We ran vdW-DF-cx on CsRb2PO4 (space group I-42m, no. 121) and found that its formation energy is -2.26 eV/atom.
When Cs2LiMnCl6 (space group Fm-3m, no. 225) is calculated with r2SCAN meta-GGA, the formation energy is -1.90 eV/atom.
We ran DFT (PBEsol) on Ni2SSe (space group P-4m2, no. 115) and found that its formation energy is -0.27 eV/atom.
We ran DFT (PBEsol) on NbMnPt4Al2 (space group P4/mmm, no. 123) (remark: not the ground state) and found that its formation energy is -0.64 eV/atom.
When Rb5AgO2S (space group P4/mmm, no. 123) is calculated with MACE-MPA-0 (machine-learned potential), the formation energy is -1.00 eV/atom.
When Ba2Sr2TiGeS8 (space group Pm, no. 6) is calculated with HSE06 hybrid DFT, the formation energy is -1.79 eV/atom.
We ran rSCAN on In4As3Sb (space group P-4m2, no. 115) and found that its formation energy is -0.34 eV/atom.
We ran DFT (PBEsol) on FeCu2 (space group P2_1/m, no. 11) (remark: not the ground state) and found that its formation energy is 0.21 eV/atom.
We ran SevenNet-l3i5 (machine-learned potential) on ZrTiNi2Ge4 (space group P4mm, no. 99) and found that its formation energy is -0.61 eV/atom.
We ran DFT (PBEsol) on UCu2Si2 (space group P4/nmm, no. 129) and found that its formation energy is -0.24 eV/atom.
When Na2Bi2O2SSe (space group Cmm2, no. 35) (Cmm2 site ordering) is calculated with SevenNet-0 (machine-learned potential), the formation energy is -0.96 eV/atom.
We ran MS2 on Fe6InSi (space group P-6m2, no. 187) (remark: doubtful: it includes the strain energy of another functional's geometry) and found that its formation energy is -0.01 eV/atom.